Task: estimate the HISS result for Hg2ZnSe3 (P-3m1).
Answer: DOS near E_F (about ±0.2 eV) 0.315 states/eV per atom

Q: What does PBEsol give for InGeP (P63mc)?
A: The DOS near E_F (about ±0.2 eV) is 0.426 states/eV per atom.

Task: estimate the PBEsol result for a sheet of SnTiS2Se2.
Answer: DOS near E_F (about ±0.2 eV) 0.160 states/eV per atom

Task: estimate the HSE06 result for Cu₄MgP₂ (R3̄m) (+2% uniaxial strain parallel to [112̄0]).
Answer: DOS near E_F (about ±0.2 eV) 0.084 states/eV per atom

Task: estimate the PBEsol result for Sc4CoCu2Ga (R-3m) (+1.2% biaxial strain in the (10-10) plane).
Answer: DOS near E_F (about ±0.2 eV) 0.624 states/eV per atom, strain energy 2.518 meV/atom and direction-averaged in-plane stress σ_ip (positive for tension) 2.009 GPa

Task: estimate the PBEsol result for Pb₂Pd₄Mg₃ (P3̄m1).
Answer: DOS near E_F (about ±0.2 eV) 0.303 states/eV per atom

Task: estimate the AM05 result for La₅As₄Bi (I4/mmm).
Answer: DOS near E_F (about ±0.2 eV) 0.093 states/eV per atom

Task: estimate the HSE06 result for La₃MgN (Pmmm) (-1% biaxial strain parallel to (010)).
Answer: DOS near E_F (about ±0.2 eV) 0.816 states/eV per atom, strain energy 1.355 meV/atom and direction-averaged in-plane stress σ_ip (positive for tension) -0.728 GPa

Q: What does optPBE-vdW give for Co₂VTa₃ (Fmm2) (+1.5% uniaxial strain parallel to [001])?
A: The DOS near E_F (about ±0.2 eV) is 0.958 states/eV per atom, the strain energy is 1.800 meV/atom and the longitudinal stress in uniaxial tension (+) or compression (−) is 2.553 GPa.

Q: What does r2SCAN give for InAu₂Gd₂ (P4/mbm)?
A: The DOS near E_F (about ±0.2 eV) is 0.508 states/eV per atom, the spin polarisation near the Fermi level is -12.16 %, the G_H is 36.29 GPa, the polycrystalline Young's modulus (Hill) is 95.35 GPa, the c11 is 125.1 GPa and the c12 is 66.98 GPa.

Q: What does MGGAC give for PbSnMo₆ (Pm3̄) (+1.5% biaxial strain parallel to (001))?
A: The DOS near E_F (about ±0.2 eV) is 0.566 states/eV per atom.

Q: What does r2SCAN give for CoFe₂ (P3̄m1) (under biaxial strain of +2.4% in the (0001) plane, other dimensions fixed)?
A: The DOS near E_F (about ±0.2 eV) is 0.391 states/eV per atom, the mean carrier speed at the Fermi energy is 6.069 10⁵ m/s, the spin polarisation near the Fermi level is -34.19 %, the highest spin magnetic moment among all atomic sites is 2.899 μ_B, the orbital moment of the most magnetic element is 0.057 μ_B and the strain energy is 18.87 meV/atom.

Q: What does optB88-vdW give for Sn₃Pd (Pmmn) (-0.5% biaxial strain parallel to (001)) (remark: doubtful: the k-mesh, or the interpolation on it, may be too coarse)?
A: The DOS near E_F (about ±0.2 eV) is 0.464 states/eV per atom.

Q: What does LDA+SOC give for CaLa2Zn6 (P6/mmm)?
A: The DOS near E_F (about ±0.2 eV) is 0.730 states/eV per atom.

Q: What does LDA give for NiIn4Ag (P4/mmm) (+0.5% biaxial strain in the (001) plane)?
A: The DOS near E_F (about ±0.2 eV) is 0.416 states/eV per atom.

Task: estimate the LDA result for Rb₂N₂F (C2/m) (at the lattice parameters of K₂N₂F).
Answer: DOS near E_F (about ±0.2 eV) 0.405 states/eV per atom

Q: What does PBEsol give for AgCu₂Au (P4/mmm)?
A: The DOS near E_F (about ±0.2 eV) is 0.263 states/eV per atom, the mean carrier speed at the Fermi energy is 8.702 10⁵ m/s, the G_H is 41.97 GPa, the polycrystalline Young's modulus (Hill) is 115.5 GPa, the c11 is 204.9 GPa and the c12 is 120.3 GPa.

Task: estimate the r2SCAN result for IrCo2NiSi4 (Pmmm).
Answer: DOS near E_F (about ±0.2 eV) 0.452 states/eV per atom

Q: What does LDA give for Sc₂OS₂ (P4/nmm)?
A: The DOS near E_F (about ±0.2 eV) is 0.203 states/eV per atom.

Q: What does r2SCAN give for Ba6MgPbO2 (Fm-3m) (-1% biaxial strain in the (001) plane)?
A: The DOS near E_F (about ±0.2 eV) is 0.865 states/eV per atom, the strain energy is 1.038 meV/atom and the direction-averaged in-plane stress σ_ip (positive for tension) is -0.547 GPa.

Q: What does r2SCAN give for zirconium monosilicide (Cmmm)?
A: The DOS near E_F (about ±0.2 eV) is 0.404 states/eV per atom and the mean carrier speed at the Fermi energy is 4.787 10⁵ m/s.

Q: What does PBEsol+SOC give for Ni₄Co (I4/mmm)?
A: The DOS near E_F (about ±0.2 eV) is 1.337 states/eV per atom, the highest spin magnetic moment among all atomic sites is 1.661 μ_B and the maximum absolute local orbital moment is 0.076 μ_B.

Q: What does PBEsol give for SnTi₃ (Pm3̄m) (-1.2% biaxial strain parallel to (110))?
A: The DOS near E_F (about ±0.2 eV) is 1.446 states/eV per atom, the strain energy is 3.844 meV/atom and the direction-averaged in-plane stress σ_ip (positive for tension) is -2.975 GPa.

Task: estimate the PBEsol result for MoAg4 (I4/mmm) (on the lattice of MoPt4) (remark: doubtful).
Answer: DOS near E_F (about ±0.2 eV) 0.407 states/eV per atom

Q: What does LDA give for Co₄Ag (I4/m)?
A: The DOS near E_F (about ±0.2 eV) is 0.987 states/eV per atom, the spin polarisation near the Fermi level is -67.07 % and the highest spin magnetic moment among all atomic sites is 1.619 μ_B.

Task: estimate the PBEsol result for TiTaRe4 (F-43m).
Answer: DOS near E_F (about ±0.2 eV) 1.253 states/eV per atom

Q: What does SOGGA11 give for RuCu4Ag4 (I4/mmm)?
A: The DOS near E_F (about ±0.2 eV) is 0.742 states/eV per atom, the spin polarisation near the Fermi level is -8.69 % and the highest spin magnetic moment among all atomic sites is 0.216 μ_B.

Q: What does LDA give for Hf2Fe2In (P4/mbm)?
A: The DOS near E_F (about ±0.2 eV) is 0.925 states/eV per atom, the spin polarisation near the Fermi level is -22.16 % and the highest spin magnetic moment among all atomic sites is 1.443 μ_B.

Q: What does AM05 give for Al₃AsSb₂ (Cm)?
A: The DOS near E_F (about ±0.2 eV) is 0.476 states/eV per atom.

Task: estimate the r2SCAN result for Ag₄Pd₅ (C2/m).
Answer: DOS near E_F (about ±0.2 eV) 0.596 states/eV per atom

Task: estimate the LDA result for InPt₂Pd₄La₂ (C2/m).
Answer: DOS near E_F (about ±0.2 eV) 0.414 states/eV per atom

Q: What does HSE06 give for SnAgSr (P6̄m2)?
A: The DOS near E_F (about ±0.2 eV) is 0.191 states/eV per atom.